Within r²SCAN+rVV10 shifted to the HSE06 gap, rhombohedral zinc hexathiohypodiphosphate (Zn2P2S6) (R-3, No. 148) is found to have an onset of direct absorption at 1 per μm of 3.68 eV, a theoretical onset above band gap of 0.45 eV, an onset of direct absorption at 10 per μm of 4.29 eV, a direct absorption at 589 nm of 0.00 per μm and an efficiency of an ideal solar cell 0.5 μm thick by direct absorption of 0.6 %.

Within r²SCAN+U shifted to the HSE06 gap, orthorhombic potassium zirconium vanadium fluoride KZrVF7 (Pnna, No. 52) is found to have an onset of direct absorption at 1 per μm of 3.44 eV, a theoretical onset above band gap of 0.01 eV, an onset of direct absorption at 10 per μm of 3.50 eV, a direct absorption at 589 nm of 0.00 per μm and an efficiency of an ideal solar cell 0.5 μm thick by direct absorption of 1.4 %.

La2GeO4Se (Pbcm) was studied in r²SCAN shifted to the HSE06 gap, where its onset of direct absorption at 1 per μm equals 3.51 eV, its theoretical onset above band gap equals 0.13 eV, its onset of direct absorption at 10 per μm equals 3.71 eV, its direct absorption at 589 nm equals 0.00 per μm and its efficiency of an ideal solar cell 0.5 μm thick by direct absorption equals 1.4 %.

Ba3(BO3)Br3 (P-1) was studied in r²SCAN+rVV10 shifted to the HSE06 gap, where its onset of direct absorption at 1 per μm equals 6.00 eV, its theoretical onset above band gap equals 0.50 eV, its onset of direct absorption at 10 per μm equals 6.49 eV, its direct absorption at 589 nm equals 0.00 per μm and its efficiency of an ideal solar cell 0.5 μm thick by direct absorption equals 0.0 %.

RaGa2O4 (P6322) was studied in r²SCAN shifted to the HSE06 gap, where its onset of direct absorption at 1 per μm equals 4.65 eV, its theoretical onset above band gap equals 0.07 eV, its onset of direct absorption at 10 per μm equals 5.38 eV, its direct absorption at 589 nm equals 0.00 per μm and its efficiency of an ideal solar cell 0.5 μm thick by direct absorption equals 0.0 %.

Within r²SCAN+rVV10 shifted to the HSE06 gap, monoclinic rubidium cerium scandium selenide Rb3Ce2ScSe6 (C2/m, No. 12) is found to have an onset of direct absorption at 1 per μm of 3.18 eV, a theoretical onset above band gap of 0.39 eV, an onset of direct absorption at 10 per μm of 5.02 eV, a direct absorption at 589 nm of 0.00 per μm and an efficiency of an ideal solar cell 0.5 μm thick by direct absorption of 2.0 %.

Within r²SCAN+rVV10 shifted to the HSE06 gap, tetragonal cesium sodium magnesium hydride Cs2NaMg2H7 (I4/mmm, No. 139) is found to have an onset of direct absorption at 1 per μm of 4.06 eV, a theoretical onset above band gap of 0.03 eV, an onset of direct absorption at 10 per μm of 4.74 eV, a direct absorption at 589 nm of 0.00 per μm and an efficiency of an ideal solar cell 0.5 μm thick by direct absorption of 0.0 %.

Within r²SCAN shifted to the HSE06 gap, KClF6 (R-3) is found to have an onset of direct absorption at 1 per μm of 4.52 eV, a theoretical onset above band gap of 0.03 eV, an onset of direct absorption at 10 per μm of 4.52 eV, a direct absorption at 589 nm of 0.00 per μm and an efficiency of an ideal solar cell 0.5 μm thick by direct absorption of 0.0 %.

Within r²SCAN shifted to the HSE06 gap, monoclinic BaO9S3 (P2_1, No. 4) is found to have an onset of direct absorption at 1 per μm of 4.80 eV, a theoretical onset above band gap of 0.03 eV, an onset of direct absorption at 10 per μm of 4.89 eV, a direct absorption at 589 nm of 0.00 per μm and an efficiency of an ideal solar cell 0.5 μm thick by direct absorption of 0.0 %.

Within r²SCAN shifted to the HSE06 gap, Na2LiBiMg2O6 (C2/m) is found to have an onset of direct absorption at 1 per μm of 3.87 eV, a theoretical onset above band gap of 0.21 eV, an onset of direct absorption at 10 per μm of 4.12 eV, a direct absorption at 589 nm of 0.00 per μm and an efficiency of an ideal solar cell 0.5 μm thick by direct absorption of 0.1 %.

Within r²SCAN+U shifted to the HSE06 gap, monoclinic CaCoO12P4 (C2/c, No. 15) is found to have an onset of direct absorption at 1 per μm of 5.71 eV, a theoretical onset above band gap of 0.69 eV, an onset of direct absorption at 10 per μm of 8.81 eV, a direct absorption at 589 nm of 0.00 per μm and an efficiency of an ideal solar cell 0.5 μm thick by direct absorption of 0.0 %.

orthorhombic potassium sodium manganese bromide K2NaMnBr5 (Cmc2_1, No. 36) was studied in r²SCAN+U+rVV10 shifted to the HSE06 gap, where its onset of direct absorption at 1 per μm equals 4.99 eV, its theoretical onset above band gap equals 0.22 eV, its onset of direct absorption at 10 per μm equals 5.39 eV, its direct absorption at 589 nm equals 0.00 per μm and its efficiency of an ideal solar cell 0.5 μm thick by direct absorption equals 0.0 %.

rhombohedral CaMg2O6Te (R3, No. 146) was studied in r²SCAN shifted to the HSE06 gap, where its onset of direct absorption at 1 per μm equals 5.30 eV, its theoretical onset above band gap equals 0.31 eV, its onset of direct absorption at 10 per μm equals 5.79 eV, its direct absorption at 589 nm equals 0.00 per μm and its efficiency of an ideal solar cell 0.5 μm thick by direct absorption equals 0.0 %.

orthorhombic strontium aluminum nitride Sr3Al2N4 (Pnna, No. 52) was studied in r²SCAN shifted to the HSE06 gap, where its onset of direct absorption at 1 per μm equals 3.57 eV, its theoretical onset above band gap equals 0.56 eV, its onset of direct absorption at 10 per μm equals 4.10 eV, its direct absorption at 589 nm equals 0.00 per μm and its efficiency of an ideal solar cell 0.5 μm thick by direct absorption equals 1.1 %.

triclinic C16H12Cl2O4 (P-1, No. 2) was studied in r²SCAN+rVV10 shifted to the HSE06 gap, where its onset of direct absorption at 1 per μm equals 4.46 eV, its theoretical onset above band gap equals 0.07 eV, its onset of direct absorption at 10 per μm equals 4.65 eV, its direct absorption at 589 nm equals 0.00 per μm and its efficiency of an ideal solar cell 0.5 μm thick by direct absorption equals 0.0 %.

Within r²SCAN+rVV10 shifted to the HSE06 gap, trigonal sodium thallium thorium chloride NaTlThCl6 (P-31c, No. 163) is found to have an onset of direct absorption at 1 per μm of 5.62 eV, a theoretical onset above band gap of 0.39 eV, an onset of direct absorption at 10 per μm of 5.91 eV, a direct absorption at 589 nm of 0.00 per μm and an efficiency of an ideal solar cell 0.5 μm thick by direct absorption of 0.0 %.

Rb5I4Cl (Immm) was studied in r²SCAN+rVV10 shifted to the HSE06 gap, where its onset of direct absorption at 1 per μm equals 4.96 eV, its theoretical onset above band gap equals 0.06 eV, its onset of direct absorption at 10 per μm equals 5.91 eV, its direct absorption at 589 nm equals 0.00 per μm and its efficiency of an ideal solar cell 0.5 μm thick by direct absorption equals 0.0 %.

monoclinic silver scandium tungsten oxide AgScW2O8 (C2/c, No. 15) was studied in r²SCAN shifted to the HSE06 gap, where its onset of direct absorption at 1 per μm equals 3.54 eV, its theoretical onset above band gap equals 0.21 eV, its onset of direct absorption at 10 per μm equals 3.85 eV, its direct absorption at 589 nm equals 0.00 per μm and its efficiency of an ideal solar cell 0.5 μm thick by direct absorption equals 1.0 %.

rhombohedral BiFrO8Se2 (R-3, No. 148) was studied in r²SCAN shifted to the HSE06 gap+SOC, where its onset of direct absorption at 1 per μm equals 4.38 eV, its theoretical onset above band gap equals 0.03 eV, its onset of direct absorption at 10 per μm equals 4.53 eV, its direct absorption at 589 nm equals 0.00 per μm and its efficiency of an ideal solar cell 0.5 μm thick by direct absorption equals 0.0 %.

Within r²SCAN+rVV10 shifted to the HSE06 gap, monoclinic barium cadmium tin fluoride BaCdSn2F8 (P2/m, No. 10) is found to have an onset of direct absorption at 1 per μm of 4.19 eV, a theoretical onset above band gap of 0.34 eV, an onset of direct absorption at 10 per μm of 4.23 eV, a direct absorption at 589 nm of 0.00 per μm and an efficiency of an ideal solar cell 0.5 μm thick by direct absorption of 0.0 %.

Within r²SCAN shifted to the HSE06 gap, NaAg(NO2)2 (Fdd2) is found to have an onset of direct absorption at 1 per μm of 3.93 eV, a theoretical onset above band gap of 0.15 eV, an onset of direct absorption at 10 per μm of 3.98 eV, a direct absorption at 589 nm of 0.00 per μm and an efficiency of an ideal solar cell 0.5 μm thick by direct absorption of 0.1 %.

Cd2MnBr6 (P-31m) was studied in r²SCAN+U+rVV10 shifted to the HSE06 gap, where its onset of direct absorption at 1 per μm equals 4.43 eV, its theoretical onset above band gap equals 0.58 eV, its onset of direct absorption at 10 per μm equals 5.01 eV, its direct absorption at 589 nm equals 0.00 per μm and its efficiency of an ideal solar cell 0.5 μm thick by direct absorption equals 0.0 %.

Within r²SCAN+rVV10 shifted to the HSE06 gap, monoclinic C10H6N2O6Re2 (P2_1/m, No. 11) is found to have an onset of direct absorption at 1 per μm of 2.86 eV, a theoretical onset above band gap of 0.02 eV, an onset of direct absorption at 10 per μm of 3.15 eV, a direct absorption at 589 nm of 0.00 per μm and an efficiency of an ideal solar cell 0.5 μm thick by direct absorption of 5.0 %.

Fr3Hg2F7 (I4/mmm) was studied in r²SCAN shifted to the HSE06 gap, where its onset of direct absorption at 1 per μm equals 4.73 eV, its theoretical onset above band gap equals 1.72 eV, its onset of direct absorption at 10 per μm equals 5.03 eV, its direct absorption at 589 nm equals 0.00 per μm and its efficiency of an ideal solar cell 0.5 μm thick by direct absorption equals 0.0 %.